{"compound": "the reaction Ru(EtCp)(dmpd)* → Ru(dmpd)* + (EtCp)* on Ru(0001) precovered with 7.5 CO per nm²", "system": "1.59 nm² cell, dmpd: 2,4-dimethylpentadienyl", "method": "r2SCAN+rVV10//rev-vdW-DF2", "remark": "the same calculation in rev-vdW-DF2 missed its lab check on clean surfaces' barriers; a lower path may have been missed; any barrier to entering the layer is left out; the saddle is mainly another motion than the bond's breaking", "E_TS relative to the gas-phase reactant [eV]": -1.32}
{"compound": "loss of one Br atom from adsorbed MoO2Br2 to the Mo(110) surface, leaving MoO2Br* and Br*, at an aluminum precoverage of 14.3 atoms per nm²", "system": "slab area 1.12 × 10⁻¹⁴ cm² per cell", "method": "rev-vdW-DF2", "remark": "this method missed its lab check on clean surfaces' barriers", "E_TS relative to the gas-phase reactant [eV]": -3.56, "TS energy shift, covered minus clean surface, gas-referenced [eV]": 1.62}
{"compound": "surface reaction CH3CH2OH(ads) → CH2CH2OH(ads) + H(ads) on Cp-covered Ir(111) (1.9 Cp nm⁻²)", "system": "slab area 1.61 × 10⁻¹⁴ cm² per cell", "method": "RPBE//rev-vdW-DF2", "remark": "the layer has a lower arrangement that the search missed; any barrier to entering the layer is left out", "E_TS relative to the gas-phase reactant [eV]": 1.40}
{"compound": "dissociation of adsorbed SiH3Cl into adsorbed SiH2Cl and H on Ni/Si-terminated NiSi(111) with 7.8 preadsorbed Ni atoms per nm²", "system": "slab area 1.16 × 10⁻¹⁴ cm² per cell", "method": "RPBE//rev-vdW-DF2", "remark": "the saddle is mainly another motion than the bond's breaking", "E_TS relative to the gas-phase reactant [eV]": -0.54}
{"compound": "adsorbed Nb(CH3)3Cl2 splitting into adsorbed Nb(CH3)2Cl2 and adsorbed CH3 on the Si-terminated (10-12) facet of NbSi2, precovered with 6.5 CH3 nm⁻²", "system": "slab area 1.53 × 10⁻¹⁴ cm² per cell", "method": "RPBE//rev-vdW-DF2", "remark": "the barrier may be far too high, as the path may not begin at the reactant's lowest pose; the saddle has no imaginary mode on a rigid slab; the surface itself rearranges; the layer rearranges into a higher form than its reference, and a lower one may exist; may include a further rebuilding of the surface", "E_TS relative to the gas-phase reactant [eV]": 4.06}
{"compound": "N2H4(ads) → NH2NH(ads) + H(ads) on MeCp-covered Rh(211) (1.7 MeCp/nm²)", "system": "slab area 1.78 × 10⁻¹⁴ cm² per cell", "method": "rev-vdW-DF2", "remark": "this method missed its lab check on clean surfaces' barriers; the layer has a lower arrangement that the search missed; any barrier to entering the layer is left out", "E_TS relative to the gas-phase reactant [eV]": -0.85}
{"compound": "surface reaction SiH3CH3* → CH3* + SiH3* over Si-terminated tetragonal MoSi2(112) pre-covered by 6.5 Br atoms per square nanometre", "system": "slab area 1.24 × 10⁻¹⁴ cm² per cell", "method": "RPBE//rev-vdW-DF2", "remark": "the layer has a lower arrangement that the search missed; the surface itself rearranges; the layer rearranges into a higher form than its reference, and a lower one may exist", "E_TS relative to the gas-phase reactant [eV]": 3.69, "TS energy shift, covered minus clean surface, gas-referenced [eV]": 2.07}
{"compound": "reaction Co(tmeda)Cl2* → Co(CH3N(CH2)CH2CH2N(CH3)CH3)Cl2* + H* on Si-terminated CoSi2(111) precovered with 6.1 Co per nm²", "system": "1.49 nm² cell, tmeda: tetramethylethylenediamine", "method": "r2SCAN+rVV10//rev-vdW-DF2", "remark": "the same calculation in rev-vdW-DF2 missed its lab check on clean surfaces' barriers; the barrier may be too high, as the path starts above the reactants' lowest state; may include the slab's own magnetism", "E_TS relative to the gas-phase reactant [eV]": -1.28}
{"compound": "reaction Al(C2H5)3* → Al(C2H5)2* + C2H5* on Al-terminated γ-TiAl(110) precovered with 2.9 CH3CH(CH3)O per nm²", "system": "slab area 1.37 × 10⁻¹⁴ cm² per cell", "method": "r2SCAN+rVV10//rev-vdW-DF2", "remark": "the same calculation in rev-vdW-DF2 missed its lab check on clean surfaces' barriers; the saddle has no imaginary mode on a rigid slab; any barrier to entering the layer is left out; the slab's lower magnetic state isn't used", "E_TS relative to the gas-phase reactant [eV]": -1.08}
{"compound": "Al(CH3)2Cl_ad → Al(CH3)Cl_ad + CH3_ad on Br-precovered Al3Ta(110) (Al-term., 7.2 Br_ad/nm²)", "system": "slab area 1.4 × 10⁻¹⁴ cm² per cell", "method": "optB88-vdW//rev-vdW-DF2", "remark": "the same calculation in rev-vdW-DF2 missed its lab check on clean surfaces' barriers; the barrier may be far too high, as the path may not begin at the reactant's lowest pose; the surface itself rearranges; counts from the reactant's rearranged layer; the top may be too high, as its layer is in a higher form than the reactant's; may include a further rebuilding of the surface", "E_TS relative to the gas-phase reactant [eV]": 0.67}
{"compound": "reaction Ti(CH3CH(CH3)O)4* → Ti(CH3CH(CH3)O)3(CH3C(CH3)O)* + H* on Si-terminated C54-TiSi2(111) precovered with 13.2 H per nm²", "system": "slab area 1.82 × 10⁻¹⁴ cm² per cell", "method": "optB88-vdW//rev-vdW-DF2", "remark": "the same calculation in rev-vdW-DF2 missed its lab check on clean surfaces' barriers; the layer has a lower arrangement that the search missed; the surface itself rearranges; the layer rearranges into a higher form than its reference, and a lower one may exist; the search may have missed a lower arrangement of the layer; may include a further rebuilding of the surface", "E_TS relative to the gas-phase reactant [eV]": -0.40, "TS energy shift, covered minus clean surface, gas-referenced [eV]": 0.55}
{"compound": "the reaction Si2H6* → SiH3SiH2* + H* on Si-terminated PtSi(011) (axes b < a < c) precovered with 4.4 PF3 per nm²", "system": "1.58 nm² cell", "method": "optB88-vdW//rev-vdW-DF2", "remark": "the same calculation in rev-vdW-DF2 missed its lab check on clean surfaces' barriers; the layer has a lower arrangement that the search missed; the barrier may be too high, as the path starts above the reactants' lowest state; counts from the reactant's rearranged layer; the top may be too high, as its layer is in a higher form than the reactant's; the search may have missed a lower arrangement of the layer", "E_TS relative to the gas-phase reactant [eV]": 1.01, "TS energy shift, covered minus clean surface, gas-referenced [eV]": 1.13}
{"compound": "SiCl2I2* scission to SiClI2* + Cl* on Si-terminated ZrSi2 (021) (axis convention c < a < b)", "method": "RPBE//rev-vdW-DF2", "remark": "the path may rise further; only an estimate, as no saddle converged", "E_TS relative to the gas-phase reactant [eV]": 0.53}
{"compound": "reaction Al(dmap)(CH3)2* → Al(CH3)2* + dmap* on Ni(111)", "system": "dmap: 1-dimethylamino-2-propoxide", "method": "rev-vdW-DF2", "remark": "this method missed its lab check; only an estimate, as no saddle converged; further bonds break past the saddle", "E_TS relative to the gas-phase reactant [eV]": -0.12}
{"compound": "the reaction SiCl3N(CH3)2* → N(CH3)2* + SiCl3* on Si-terminated HfSi(210) (axes b < c < a)", "method": "RPBE//rev-vdW-DF2", "remark": "only an estimate, as no saddle converged; further bonds break past the saddle", "E_TS relative to the gas-phase reactant [eV]": 0.74}
{"compound": "SiH2Cl2* → SiHCl2* + H* on Cl-precovered, Si-terminated tetragonal WSi2(112) (8.0 Cl/nm²)", "system": "slab area 1.24 × 10⁻¹⁴ cm² per cell", "method": "RPBE//rev-vdW-DF2", "remark": "the layer has a lower arrangement that the search missed; the surface itself rearranges; counts from the reactant's rearranged layer; the top may be too high, as its layer is in a higher form than the reactant's; may include a further rebuilding of the surface", "E_TS relative to the gas-phase reactant [eV]": 3.24, "TS energy shift, covered minus clean surface, gas-referenced [eV]": 2.76}
{"compound": "reaction Ru(chd)(CO)3* → Ru(chd)(CO)2* + CO* on Al-terminated RuAl(100) precovered with 1.9 CH3CH(CH2)CH3 per nm²", "system": "1.61 nm² cell, chd: 1,3-cyclohexadiene", "method": "optB88-vdW//rev-vdW-DF2", "remark": "the same calculation in rev-vdW-DF2 missed its lab check on clean surfaces' barriers; any barrier to entering the layer is left out; DFT didn't follow the whole path", "E_TS relative to the gas-phase reactant [eV]": -1.34}
{"compound": "CH3CH(CH2)CH3 ligand loss, Al(CH3CH(CH2)CH3)3* → Al(CH3CH(CH2)CH3)2* + CH3CH(CH2)CH3*, on the Al/Sc-terminated Al3Sc(111) surface carrying 6.9 preadsorbed Cl atoms per nm²", "system": "slab area 2.03 × 10⁻¹⁴ cm² per cell", "method": "optB88-vdW//rev-vdW-DF2", "remark": "the same calculation in rev-vdW-DF2 missed its lab check on clean surfaces' barriers; the layer rearranges into a higher form than its reference, and a lower one may exist; any barrier to entering the layer is left out", "E_TS relative to the gas-phase reactant [eV]": -0.39}
{"compound": "CH3CHCH2* → CH2CHCH2* + H* step on IrSi(011) with Si termination, axes b < a < c, and 5.1 Cl per nm² preadsorbed", "system": "slab area 1.57 × 10⁻¹⁴ cm² per cell", "method": "optB88-vdW//rev-vdW-DF2", "remark": "the same calculation in rev-vdW-DF2 missed its lab check on clean surfaces' barriers; the layer rearranges into a higher form than its reference, and a lower one may exist; any barrier to entering the layer is left out", "E_TS relative to the gas-phase reactant [eV]": -0.03}
{"compound": "SiH2I2* → SiH2I* + I* on Si-terminated RhSi(011) (MnP type, b < a < c) with 8.8 Cl nm⁻² preadsorbed", "system": "slab area 1.58 × 10⁻¹⁴ cm² per cell", "method": "r2SCAN+rVV10//rev-vdW-DF2", "remark": "the same calculation in rev-vdW-DF2 missed its lab check on clean surfaces' barriers; a lower path may have been missed; any barrier to entering the layer is left out", "E_TS relative to the gas-phase reactant [eV]": 0.23}
{"compound": "the reaction Al(EtCp)I2* → Al(EtCp)I* + I* on Al/Ir-terminated IrAl(110)", "method": "r2SCAN+rVV10//rev-vdW-DF2", "remark": "the same calculation in rev-vdW-DF2 missed its lab check; DFT didn't follow the whole path", "E_TS relative to the gas-phase reactant [eV]": -4.13}
{"compound": "surface reaction SiI3CH3(ads) → SiI2CH3(ads) + I(ads) on ScSi(010) with mixed Sc/Si termination (c < a < b)", "method": "r2SCAN+rVV10//rev-vdW-DF2", "remark": "the same calculation in rev-vdW-DF2 missed its lab check; it probably has a faster way to split; an earlier saddle may be higher; a reactant or product has no intact minimum", "E_TS relative to the gas-phase reactant [eV]": -2.86}